Calculated properties

the reaction Si2H6* → SiH3SiH2* + H* on Ru(0001) precovered with 11.8 F per nm², 1.02 nm² cell by optB88-vdW//rev-vdW-DF2 (remark: the same calculation in rev-vdW-DF2 missed its lab check on clean surfaces' barriers; the barrier may be too high, as the path starts above the reactants' lowest state; any barrier to entering the layer is left out; an earlier saddle may be higher) -> saddle-point energy with respect to the gaseous reactant -0.55 eV
anatase TiO2 with 3 P for Ti and 1 Li for Ti in 16 formula units, lowest arrangement found, stress-free, space group P1, the ideal anatase cell's axes a ≤ b by PBEsol on r2SCAN+rVV10 geometries (remark: not checked against measurements) -> average Born effective charge of Li along the a axis 1.03 e, mean lithium dynamical effective charge along the b axis 1.28 e, average Born effective charge of Li along the c axis 1.42 e, average Born effective charge of O along the a axis -2.64 e, mean oxygen dynamical effective charge along the b axis -2.56 e, average Born effective charge of O along the c axis -2.34 e
amorphous In-Ga mixed oxide with a molar In-to-Ga ratio of 2:1, In atom (bonded to 6 O at 2.06 to 2.26 Å), defect-free, quenched sample 3 by DFT-r2SCAN (remark: such values missed their lab check, which had only other elements; a learned potential made the glass) -> C_Q(¹¹⁵In) -188 MHz, quadrupolar asymmetry parameter ηQ 0.34
reaction of MoO2(OH)Br with H2O to form MoO2(OH)2 and HBr in the gas phase by ωB97M-V//ωB97X-D3(BJ) -> Eckart tunnelling correction κ for the highest-energy TS at 100 °C 1.4, Eckart tunnelling correction κ for the highest-energy TS at 200 °C 1.3, Eckart tunnelling correction κ for the highest-energy TS at 300 °C 1.2, Eckart tunnelling correction κ for the highest-energy TS at 400 °C 1.1
Br-substituted, initially bare wurtzite ZnO(10-10) (1.5 O nm⁻² removed, 2 Br added per O removed), reaction O(surface) + Br2(g) → 2 Br(surface) + 1/2 O2(g), 1.34 nm² cell by rev-vdW-DF2//r2SCAN+rVV10 (remark: not checked against measurements; a rebuilt layer, which a real surface needn't reach) -> average reaction energy from zero to this coverage -1.09 eV
Sc at the Σ9 (114)[1-10] symmetric tilt grain boundary in bcc Mo, substituting for Mo, 2.37 solute atoms per nm² by PBEsol + Landauer transport (remark: the same calculation in r2SCAN missed its lab check on pure metals' clean boundaries; may not be converged) -> change in specific resistance relative to the clean grain boundary 0.007 fΩ m², resistance-area product 0.846 fΩ m², mean reflection coefficient for electrons 51.7 %, ballistic Landauer conductance per unit area 0.6113 ×10¹⁵ S/m²
rutile germanium(IV) oxide, point defect As_{O}, with the pure elements as reservoirs by DFT-HSE06 (remark: not checked against measurements) -> defect formation energy ΔHD,q (q = +3, EF = EV) 1.09 eV, defect formation energy ΔHD,q (q = +1, EF = EV) 6.27 eV, defect formation energy ΔHD,q (q = 0, EF = EV) 8.94 eV, defect formation energy ΔHD,q (q = -1, EF = EV) 12.42 eV
O vacancy near the interface of orthorhombic Hf0.5Zr0.5O2(100) on amorphous Al2O3, 3.3 Å into the orthorhombic Hf0.5Zr0.5O2 from interface 1, at a site bonded to 1 Hf + 2 Zr by DFT-HSE06 (remark: one site in one model) -> net spin polarization N↑ − N↓ in charge state +1 1 μ_B, minimum Hf-Zr distance across the vacancy (q = +1) 3.68 Å, maximum Hirshfeld spin moment on a single atom (Zr), charge state +1 0.28 μ_B
reaction Al(C2H5)3* → Al(C2H5)2* + C2H5* on Al/Ir-terminated IrAl(110) precovered with 2.9 CH2CHCH2 per nm², 1.02 nm² cell by harmonic transition-state theory on rev-vdW-DF2 (remark: this method missed its lab check on clean surfaces' barriers; the barrier may be too high, as the path starts above the reactants' lowest state; the layer rearranges into a higher form than its reference, and a lower one may exist; no saddle was found on the path; may be too fast, as any rise to the separated fragments isn't counted) -> log10(reaction probability per collision from the gas) at 300 °C, site blocking by the layer ignored -8.8
excess argon atom in a-WSi2, mean over cells, without zero-point energy by PBEsol on rescaled r2SCAN geometries (remark: not checked against measurements; a site's energy may be too low, if the glass itself settled; a cell of the glass isn't fully settled; the settled glass's own saddles weren't calculated, which makes the barrier unsure; a most stable site has a host atom moved to another place, and a lower one may have been missed; the chain of hops may not join up in DFT; for H in metallic glasses such barriers are mostly above the measured ones; a learned potential made the glass) -> Ea,diff 4.56 eV
zircon (ZrSiO4), (H_{i}–P_{Si}) defect complex, charge 0 by DFT-r2SCAN (remark: such values missed their lab check) -> oxygen 1s initial-state chemical shift in binding energy, referenced to the perfect lattice and averaged over the 2 atoms in the lower-valued of 2 distinct sets lying 1.7 Å from the centre of the defect 0.24 eV, initial-state O 1s core-level binding energy shift relative to the pristine crystal for an atom 1.7 Å from the defect center (higher value of 2 inequivalent site types at that distance) 0.35 eV, initial-state O 1s core-level binding energy shift relative to the pristine crystal for an atom 2.4 Å from the defect center -0.05 eV, initial-state O 1s core-level binding energy shift relative to the pristine crystal for an atom 2.6 Å from the defect center 0.02 eV, initial-state Si 2p core-level binding energy shift relative to the pristine crystal for an atom 2.7 Å from the defect center 0.13 eV, initial-state O 1s core-level binding-energy shift relative to the perfect crystal, averaged over 2 atoms 2.8 Å from the defect center -0.01 eV
vacuum-separated Hf0.5Zr0.5O2 (111) slab containing 6 cation planes and constructed from the non-centrosymmetric orthorhombic structure (space group Pca2_1), polar axis c, Hf and Zr in alternate planes, with 1 × (OH⁻ added on the positive face and H⁺ added on the negative face), doped with 2 Gd for Hf and 1 O vacancy per 45 Å² cell, dopants in the outermost cation layer at the polarization's negative face by r2SCAN on r2SCAN+rVV10 geometries (remark: the same calculation in r2SCAN+rVV10 missed its lab check; includes a lasting rearrangement of the host; the doped film is only metastable with the dopants in the middle) -> E_seg relative to the slab center (negative favors segregation) -0.750 eV per Gd
theta-aluminum(III) oxide, (H_{i}–N_{O}) defect complex, charge -1, spin 1/2, on the O site with 3 Al at a mean 1.83 Å, about Cs symmetry, nucleus: N with 1 H at 1.09 Å and 3 Al at 1.80 to 1.91 Å, part of the defect, 1.09 Å from the atom with the most spin by DFT-HSE06 (remark: this charge is never the stable one) -> PAW-sphere p spin population of the atom 0.081 electrons
gaseous SeMe(tBu), name: (tert-butyl)(methyl)selenium by binary-encounter-Bethe (BEB) theory on G0W0 levels//ωB97X-D3(BJ) (remark: this method missed its lab check) -> σ_max (total electron-impact ionization) 19.9 Å²
HF2⁻ attack on Si(SiH3)3-H (a cluster representing silicon) with Si–H cleavage in water, no further explicit waters, etchant at 1 mol/L, associative path by PBE0-D3(BJ)/SMD//B3LYP-D4 (remark: this method missed its lab check; the change with temperature is unreliable; with so few waters the barrier may be far off) -> decadic logarithm of the Eyring–Polanyi rate per bond in s⁻¹ at 80 °C with etchant at 1 mol dm⁻³ 0.1
first transition state in the aqueous cleavage of the Si-N bond of Si(OSiH3)(NH2)2-NHSiH3 (a cluster model of silicon oxynitride) by two HF, 3 further explicit waters, etchant at 1 mol/L, its parts already together, associative path; at this point: Si-F forms by ωB97M-V/SMD//B3LYP-D4 -> Wiberg bond index of the Si–N bond to the leaving group 0.81, IAO-derived charge of the silicon center 1.81 e, leaving-nitrogen IAO charge -1.18 e, WBI(Si–F, forming) 0.14